DFT results

- the gas-phase reaction HF + Si(OH)(OSiH3)3 → H2O + SiF(OSiH3)3, second reactant: a molecular model of a lone silanol; surface modeled: silica: ωB97X-D3(BJ) internuclear separation of the reacting H–F bond in the first reactant 0.93 Å, first-reactant Mayer bond order for the H–F bond that undergoes reaction 0.97, Si–O bond length (reacting bond, second reactant) 1.63 Å, Mayer bond order of the reacting Si-O bond in the second reactant 1.34, Hirshfeld partial charge on Si at the reaction site of the second reactant 0.61 e
- the transition state of the gas-phase reaction WF6 + Si(OH)2(OSiH3)2 → W(OSi(OH)(OSiH3)2)F5 + HF, singlet path; second reactant: a molecular model of a geminal silanol; surface modeled: silica: ωB97X-D3(BJ) bond-forming H···F distance 1.08 Å, H–F Mayer bond order (forming bond) 0.59
- the reactant complex of the gas-phase reaction WF6 + Si(NH2)4 → W(NHSi(NH2)3)F5 + HF, singlet; second reactant: a molecular model of an amino group; surface modeled: silicon nitride: ωB97X-D3(BJ) H–F separation for the bond created by the reaction 2.29 Å, bond order (Mayer) of the H–F bond formed on going from reactants to products 0.00
- the product complex of the gas-phase protolysis RuOF4 + N2H4 → RuO(NH2NH)F3 + HF, singlet: ωB97X-D3(BJ) (remark: spin-contaminated) H–F separation for the bond created by the reaction 0.99 Å, bond order (Mayer) of the H–F bond formed on going from reactants to products 0.81
- TS of the protolysis IrF$_6$(g) + CH$_3$OH(g) → Ir(CH$_3$O)F$_5$(g) + HF(g), quartet path: ωB97X-D3(BJ) bond-forming H···F distance 0.94 Å, H–F Mayer bond order (forming bond) 0.91
- the transition state of the gas-phase protolysis MoO2F2 + HI → MoO2FI + HF, singlet path: ωB97X-D3(BJ) bond-forming H···F distance 1.37 Å, H–F Mayer bond order (forming bond) 0.22
- product complex for the gas-phase silylation reaction NbF$_5$ + SiHCl$_3$ → Nb(SiCl$_3$)F$_4$ + HF, calculated as a singlet: ωB97X-D3(BJ) H–F separation for the bond created by the reaction 0.96 Å, bond order (Mayer) of the H–F bond formed on going from reactants to products 0.83
- the transition state of the gas-phase protolysis ZrF4 + N2H4 → Zr(NH2NH)F3 + HF, singlet path: ωB97X-D3(BJ) bond-forming H···F distance 0.97 Å, H–F Mayer bond order (forming bond) 0.85
- TS of the protolysis MoO$_2$F$_2$(g) + N$_2$H$_4$(g) → MoO$_2$(NH$_2$NH)F(g) + HF(g), singlet-state reaction: ωB97X-D3(BJ) bond-forming H···F distance 1.13 Å, H–F Mayer bond order (forming bond) 0.53
- product complex for the gas-phase silylation reaction MoO$_2$F$_2$ + SiHCl$_3$ → MoO$_2$(SiCl$_3$)F + HF, calculated as a singlet: ωB97X-D3(BJ) H–F separation for the bond created by the reaction 0.95 Å, bond order (Mayer) of the H–F bond formed on going from reactants to products 0.87
- formation of TaF$_4$ and HF from TaF$_5$ and a free H atom via gas-phase abstraction: ωB97X-D3(BJ) d(H–F) of the new bond in the second product 0.93 Å, H-F Mayer BO (bond formed, product 2) 0.97
- gas-phase reaction HF + Si(OCH3)(OSiH3)3 → CH3OH + SiF(OSiH3)3, second reactant: a molecular model of a methoxy group; surface modeled: silica: ωB97X-D3(BJ) internuclear separation of the reacting H–F bond in the first reactant 0.93 Å, first-reactant Mayer bond order for the H–F bond that undergoes reaction 0.97, Si–O bond length (reacting bond, second reactant) 1.62 Å, Mayer bond order of the reacting Si-O bond in the second reactant 1.24, Hirshfeld partial charge on Si at the reaction site of the second reactant 0.6 e
- the reactant complex of the gas-phase reaction HF + Si(OH)(OSiH3)3 → H2O + SiF(OSiH3)3, singlet; second reactant: a molecular model of a lone silanol; surface modeled: silica: ωB97X-D3(BJ) r_H–F (bond cleaved in the reaction) 0.95 Å, H-F Mayer bond order (bond broken by the reaction) 0.89, r_Si–O (bond cleaved in the reaction) 1.66 Å, Si-O Mayer bond order (bond broken by the reaction) 1.18, H–O separation for the bond created by the reaction 1.68 Å, bond order (Mayer) of the H–O bond formed on going from reactants to products 0.09
- gas-phase reaction C6H5NH2 + SiF(OSiH3)3 → HF + Si(OSiH3)3(NHC6H5), second reactant: a molecular model of a fluoride; surface modeled: silica: ωB97X-D3(BJ) r_H–F (new bond in product 1) 0.93 Å, Mayer bond order (MBO) of the newly formed H–F bond in the first product 0.97, d(Si–N) of the new bond in the second product 1.71 Å, Si-N Mayer BO (bond formed, product 2) 1.18, Hirshfeld net atomic charge on the silicon atom at the site of reaction in the second product 0.59 e
- gas-phase reaction HF + cyclo[NHSiH2NHSiH2] → NH2SiH2NHSiH2F, second reactant: a molecular model of a silazane ring of two Si; surface modeled: silicon nitride: ωB97X-D3(BJ) H···F separation in the product after cleavage of this bond 4.10 Å, product Mayer bond order for the broken hydrogen–fluorine bond 0.00, r(H–N) for the bond formed in the product 1.01 Å, H–N Mayer bond order in the product (new bond) 0.95, r(Si–F) for the bond formed in the product 1.61 Å, Si–F Mayer bond order in the product (new bond) 1.06